Simulation summary

Crystal, Symmetry, Case, Method, Remark, Result
Ga4SnS4, Pa-3, -, r2SCAN, -, "electrons' distance to the next band at their edge 0.41 eV; holes' least distance to the next band, among the states near their edge 0.00 eV; hole mass in the lightest direction 1.16 mₑ; hole mass in the heaviest direction 1.16 mₑ; distance from the holes' edge to the other spin's 0.00 eV; holes' distance to the next band at their edge 0.00 eV"
ZrCu2Cd, Fm-3m, -, r2SCAN, -, density 8.58 g/cm³; energy above competing phases 2 meV/atom; cohesive energy 3.81 eV/atom; states at Fermi level 0.33 per eV per atom
cubic Laves phase CaPt2, -, -, r²SCAN+rVV10, -, shear modulus 69 GPa; Young's modulus 180 GPa
(010)-oriented Ca3Ga3Si2 surface, Cmcm, -, r2SCAN, -, surface energy 0.68 J/m2
Cs10AsPS8Cl4, Imm2, -, HSEsol, -, volume 38.3 Å³/atom
K2NiF4-type calcium orthogermanate, I4/mmm, Fe on the Ge site, "r²SCAN, against HSE06's band edges", -, "defect's donor level, below the conduction-band bottom 3.57 eV; defect's acceptor level, above the valence-band top 2.03 eV; defect's deepest level, from the nearer band edge 2.03 eV"
Sr5In3, I4/mcm, -, r2SCAN, the magnetic order is undecided, net moment 0.04 μB/atom
ZrMnPt6, P4/mmm, -, r2SCAN, -, theoretical band gap 0.00 eV